ωB97M-V/SMD//B3LYP-D4 run on the aqueous cleavage of the Si-Si bond of SiH2F-SiH3 (a cluster model of silicon) by NH2O⁻, 3 further explicit waters, etchant at 1 mol/L, associative path (remark: this method missed its lab check; the change with temperature is unreliable; rough, as its top isn't a saddle) finished: maximum Gibbs energy rise from the reactants or any on- or off-path minimum to a later transition state at 80 °C = 76.7 kJ/mol, log10 k (Eyring, per bond, k in s⁻¹, 80 °C, 1 M etchant) = 1.5
ωB97M-V/SMD//B3LYP-D4 run on aqueous cleavage of the Si-Si bond of SiH(OH)-SiH2 in the ring SiH(OH)(SiH2)5 (a cluster model of amorphous silicon) by HF, 3 added explicit waters, c(etchant) = 1 mol/L, along the associative path (remark: this method missed its lab check; the change with temperature is unreliable) finished: ΔG‡ at 80 °C (maximum rise in G from the reactants or any prior minimum) = 86.5 kJ/mol, log10 k (Eyring, per bond, k in s⁻¹, 80 °C, 1 M etchant) = 0.1
ωB97M-V/SMD//B3LYP-D4 run on reaction in water of the HF2⁻ anion with the silicon nitride model compound Si(NH2)2(OH)-NHSiH3 to break the Si–N bond, 6 added explicit waters, c(etchant) = 1 mol/L, along the associative path (remark: this method missed its lab check; the change with temperature is unreliable; probably overstates the barrier, as another protonated group would leave first; a lower path may exist; ωB97M-V's Si-N barriers are far below those from measured etch rates) finished: ΔG‡ at 80 °C (maximum rise in G from the reactants or any prior minimum) = 72.4 kJ/mol, log10 k (Eyring, per bond, k in s⁻¹, 80 °C, 1 M etchant) = 2.2
ωB97M-V/SMD//B3LYP-D4 run on NH3-assisted hydrolysis of the Si–O bond of Si(OH)2–O in the cyclic cluster Si(OH)2O(SiH2O)4 modelling SiO2, in aqueous solution, 3 added explicit waters, c(etchant) = 1 mol/L, along the associative path (remark: this method missed its lab check; the change with temperature is unreliable) finished: ΔG‡ at 80 °C (maximum rise in G from the reactants or any prior minimum) = 67.8 kJ/mol, log10 k (Eyring, per bond, k in s⁻¹, 80 °C, 1 M etchant) = 2.8
ωB97M-V/SMD//B3LYP-D4 run on the aqueous cleavage of the Sn-O bond of Sn(OH)3-OSn(OH)3 (a cluster model of SnO2) by HF2⁻, no further explicit waters, etchant at 1 mol/L, a path on which the metal first binds the new group (remark: this method missed its lab check; the change with temperature is unreliable; the metal has fewer neighbors than in many solids, so may react far more easily than its film; the metal may hold too few waters; with so few waters the barrier may be far off; ωB97M-V's barriers on metals are below measured ones; forms with a further bridge, which can be much lower, were left out) finished: ΔG‡ at 80 °C (maximum rise in G from the reactants or any prior minimum) = 53.1 kJ/mol, log10 k (Eyring, per bond, k in s⁻¹, 80 °C, 1 M etchant) = 5.0
ωB97M-V/SMD//B3LYP-D4 run on aqueous Ti–O hydrolysis (cluster: Ti(OH)3-OTi(OH)3, model for: TiO2, reagent: H2O, assisting species: NH3), reactants plus 3 explicit H2O, etchant conc. 1 M, hydrolysis route (remark: this method missed its lab check; the change with temperature is unreliable; B3LYP-D4 and ωB97M-V disagree, so the saddle may be misplaced; the metal has fewer neighbors than in many solids, so may react far more easily than its film; the metal may hold too few waters; ωB97M-V's barriers on metals are below measured ones; forms with a further bridge, which can be much lower, were left out) finished: ΔG‡ at 80 °C (maximum rise in G from the reactants or any prior minimum) = 36.3 kJ/mol, log10 k (Eyring, per bond, k in s⁻¹, 80 °C, 1 M etchant) = 7.5
ωB97M-V/SMD//B3LYP-D4 run on hydrolysis of the Si–C bond of Si(CH3)(OH)2-CH3 (a low-k organosilicate cluster model) in aqueous solution, 3 explicit H2O added, in neat water, dissociative (remark: this method missed its lab check; the change with temperature is unreliable) finished: ΔG‡ at 80 °C (maximum rise in G from the reactants or any prior minimum) = 212.6 kJ/mol, per-bond log10 TST rate (rate in s⁻¹) in water alone at T = 80 °C = -18.6, ΔG‡ at 160 °C (maximum rise in G from the reactants or any prior minimum) = 226.8 kJ/mol, per-bond log10 TST rate (rate in s⁻¹) in water alone at T = 160 °C = -14.4
ωB97M-V/SMD//B3LYP-D4 run on aqueous Si–Ge hydrolysis (cluster: Si(GeH3)2(OH)-GeH3, model for: SiGe, reagent: H2O, assisting species: NH3), 3 extra explicit H2O, [etchant] = 1 M, direct route, no adduct (remark: this method missed its lab check; the change with temperature is unreliable; ωB97M-V's barriers for Ge and SiGe are far above those from measured etch rates) finished: ΔG‡ at 80 °C (maximum rise in G from the reactants or any prior minimum) = 67.2 kJ/mol, log10 k (Eyring, per bond, k in s⁻¹, 80 °C, 1 M etchant) = 2.9
ωB97M-V/SMD//B3LYP-D4 run on aqueous-phase Si-Si bond-breaking reaction of HF2⁻ with Si(OSiH3)(SiH3)2-SiH3 (a model compound for silicon underneath its native oxide layer), 3 added explicit waters, c(etchant) = 1 mol/L, along the associative path (remark: this method missed its lab check; the change with temperature is unreliable) finished: ΔG‡ at 80 °C (maximum rise in G from the reactants or any prior minimum) = 84.2 kJ/mol, log10 k (Eyring, per bond, k in s⁻¹, 80 °C, 1 M etchant) = 0.4
ωB97M-V/SMD//B3LYP-D4 run on acid hydrolysis of the Sn–N bond by aqueous H3O⁺ in the SnF3-NHSn(OH)3 cluster model of an oxidized tin nitride surface, reactants plus 3 explicit H2O, etchant conc. 1 M, hydrolysis route (remark: this method missed its lab check; the change with temperature is unreliable; the metal has fewer neighbors than in many solids, so may react far more easily than its film; the metal may hold too few waters; ωB97M-V's barriers on metals are below measured ones; forms with a further bridge, which can be much lower, were left out) finished: ΔG‡ at 80 °C (maximum rise in G from the reactants or any prior minimum) = 89.7 kJ/mol, log10 k (Eyring, per bond, k in s⁻¹, 80 °C, 1 M etchant) = -0.4, ΔG‡ at 160 °C (maximum rise in G from the reactants or any prior minimum) = 90.2 kJ/mol, log10 k (Eyring, per bond, k in s⁻¹, 160 °C, 1 M etchant) = 2.1
ωB97M-V/SMD//B3LYP-D4 run on aqueous cleavage of the Si-O bond of Si(OH)F2-OH by HO2⁻ (keeping its O-O bond), 3 added explicit waters, c(etchant) = 1 mol/L, along the associative path (remark: this method missed its lab check; the change with temperature is unreliable) finished: maximum Gibbs energy rise from the reactants or any on- or off-path minimum to a later transition state at 80 °C = 91.6 kJ/mol, log10 k (Eyring, per bond, k in s⁻¹, 80 °C, 1 M etchant) = -0.7
ωB97M-V/SMD//B3LYP-D4 run on cleavage of the Ge-H bond of GeH2(SiH3)-H (a cluster model of SiGe) by OH⁻ with N(CH3)4⁺ in aqueous solution, direct reaction with 1 M pre-associated etchant without forming an adduct, 3 extra explicit solvent waters (remark: this method missed its lab check; the change with temperature is unreliable; rough, as its top isn't a saddle; ωB97M-V's barriers for Ge and SiGe are far above those from measured etch rates) finished: ΔG‡ at 80 °C (maximum rise in G from the reactants or any prior minimum) = 123.8 kJ/mol, log10 of the Eyring rate constant per bond (s⁻¹) at 80 °C and 1 M preassociated etchant = -5.4
ωB97M-V/SMD//B3LYP-D4 run on aqueous Ge–Si hydrolysis (cluster: GeH(SiH3)2-SiH3, model for: SiGe, reagent: H2O, assisting species: NH3), 3 extra explicit H2O, [etchant] = 1 M, direct route, no adduct (remark: this method missed its lab check; the change with temperature is unreliable; ωB97M-V's barriers for Ge and SiGe are far above those from measured etch rates) finished: ΔG‡ at 80 °C (maximum rise in G from the reactants or any prior minimum) = 188.7 kJ/mol, log10 k (Eyring, per bond, k in s⁻¹, 80 °C, 1 M etchant) = -15.0
ωB97M-V/SMD//B3LYP-D4 run on aqueous-phase Ge–O bond scission by F⁻ in the Ge(OH)3-OSiH3 model cluster for the oxide of SiGe, 6 added explicit waters, c(etchant) = 1 mol/L, along the associative path (remark: this method missed its lab check; the change with temperature is unreliable) finished: ΔG‡ at 80 °C (maximum rise in G from the reactants or any prior minimum) = 61.9 kJ/mol, log10 k (Eyring, per bond, k in s⁻¹, 80 °C, 1 M etchant) = 3.7
ωB97M-V/SMD//B3LYP-D4 run on Si-H scission in the SiGe cluster model SiH(GeH3)2-H by HF in the presence of H3O⁺ in water, direct reaction with 1 M pre-associated etchant without forming an adduct, 3 extra explicit solvent waters (remark: this method missed its lab check; the change with temperature is unreliable) finished: ΔG‡ at 80 °C (maximum rise in G from the reactants or any prior minimum) = 110.5 kJ/mol, log10 of the Eyring rate constant per bond (s⁻¹) at 80 °C and 1 M preassociated etchant = -3.5
ωB97M-V/SMD//B3LYP-D4 run on aqueous oxidation of the Si-H bond of SiH2(GeH3)-H (a SiGe cluster model) by H2O2 with NH3, stepwise oxidation by 1 molar preassociated etchant with 3 added explicit waters (remark: this method missed its lab check; the change with temperature is unreliable) finished: ΔG‡ at 80 °C (maximum rise in G from the reactants or any prior minimum) = 123.2 kJ/mol, log10 of the Eyring rate constant per bond (s⁻¹) at 80 °C and 1 M preassociated etchant = -5.4
ωB97M-V/SMD//B3LYP-D4 run on aqueous cleavage of the Si-O bond of Si(OH)3-OC(O)CH3 (a cluster model of deposited SiO2) by water, associative reaction in pure water with 3 more waters included explicitly (remark: this method missed its lab check; the change with temperature is unreliable; rough, as its top isn't a saddle) finished: ΔG‡ at 80 °C (maximum rise in G from the reactants or any prior minimum) = 56.0 kJ/mol, per-bond log10 TST rate (rate in s⁻¹) in water alone at T = 80 °C = 4.6, ΔG‡ at 160 °C (maximum rise in G from the reactants or any prior minimum) = 70.0 kJ/mol, per-bond log10 TST rate (rate in s⁻¹) in water alone at T = 160 °C = 4.5
ωB97M-V/SMD//B3LYP-D4 run on the aqueous cleavage of the Si-O bond of SiF3-OSiH3 (a cluster model of SiO2) by H2O2 (keeping its O-O bond), 3 further explicit waters, etchant at 1 mol/L, associative path (remark: this method missed its lab check; the change with temperature is unreliable) finished: ΔG‡ at 80 °C (maximum rise in G from the reactants or any prior minimum) = 69.6 kJ/mol, log10 k (Eyring, per bond, k in s⁻¹, 80 °C, 1 M etchant) = 2.6
ωB97M-V/SMD//B3LYP-D4 run on HF2⁻ attack on a SiF3-Ge(GeH3)3 cluster representing SiGe with Si–Ge bond rupture in aqueous medium, 3 added explicit waters, c(etchant) = 1 mol/L, along the associative path (remark: this method missed its lab check; the change with temperature is unreliable; rough, as its top isn't a saddle; ωB97M-V's barriers for Ge and SiGe are far above those from measured etch rates) finished: ΔG‡ at 80 °C (maximum rise in G from the reactants or any prior minimum) = 41.7 kJ/mol, log10 k (Eyring, per bond, k in s⁻¹, 80 °C, 1 M etchant) = 6.7
ωB97M-V/SMD//B3LYP-D4 run on aqueous-phase Si–H bond breaking induced by the NH2O⁻ ion in the Si native-oxide model cluster Si(OSiH3)2(SiH3)–H, 3 added explicit waters, c(etchant) = 1 mol/L, along the associative path (remark: this method missed its lab check; the change with temperature is unreliable) finished: ΔG‡ at 80 °C (maximum rise in G from the reactants or any prior minimum) = 52.1 kJ/mol, log10 k (Eyring, per bond, k in s⁻¹, 80 °C, 1 M etchant) = 5.2
ωB97M-V/SMD//B3LYP-D4 run on aqueous oxidation of the Si-H bond of Si-H on the dimer of a nine-atom cage cut from Si(100) and capped with H (a cluster model of silicon) by H2O2 with HCl, 3 additional explicit water molecules, 1 M preassociated etchant, single-step oxidation (remark: this method missed its lab check; the change with temperature is unreliable; probably too high, as this functional overestimates saddles with a long O-O bond) finished: ΔG‡ at 80 °C (maximum rise in G from the reactants or any prior minimum) = 144.1 kJ/mol, log10 of the Eyring rate constant per bond (s⁻¹) at 80 °C and 1 M preassociated etchant = -8.5
ωB97M-V/SMD//B3LYP-D4 run on Si–Si bond breaking by F⁻ attack on SiH2(SiH3)-SiH3 in water (cluster model for Si), 4 added explicit waters, c(etchant) = 1 mol/L, along the associative path (remark: this method missed its lab check; the change with temperature is unreliable) finished: ΔG‡ at 80 °C (maximum rise in G from the reactants or any prior minimum) = 113.1 kJ/mol, log10 k (Eyring, per bond, k in s⁻¹, 80 °C, 1 M etchant) = -3.9
ωB97M-V/SMD//B3LYP-D4 run on aqueous-phase oxidation of Ga(OH)2(H2O)-PH2 (a model cluster for GaP) with H2O2 at the Ga-P bond, 1 extra explicit H2O, etchant concentration 1 mol/L, multi-step oxidative route (remark: this method missed its lab check; the change with temperature is unreliable; B3LYP-D4 and ωB97M-V disagree, so the saddle may be misplaced; probably too high, as this functional overestimates saddles with a long O-O bond; the metal has fewer neighbors than in many solids, so may react far more easily than its film; the metal may hold too few waters; ωB97M-V's barriers on metals are below measured ones) finished: ΔG‡ at 80 °C (maximum rise in G from the reactants or any prior minimum) = 111.7 kJ/mol, log10 k (Eyring, per bond, k in s⁻¹, 80 °C, 1 M etchant) = -3.7
ωB97M-V/SMD//B3LYP-D4 run on the aqueous cleavage of the B-O bond of B(OH)2-OPO(OH)2 (a cluster model of borophosphosilicate glass) by H3PO4, 3 further explicit waters, etchant at 1 mol/L, associative path (remark: this method missed its lab check; the change with temperature is unreliable; a lower path may exist) finished: ΔG‡ at 80 °C (maximum rise in G from the reactants or any prior minimum) = 29.0 kJ/mol, log10 k (Eyring, per bond, k in s⁻¹, 80 °C, 1 M etchant) = 8.6, ΔG‡ at 160 °C (maximum rise in G from the reactants or any prior minimum) = 46.4 kJ/mol, log10 k (Eyring, per bond, k in s⁻¹, 160 °C, 1 M etchant) = 7.4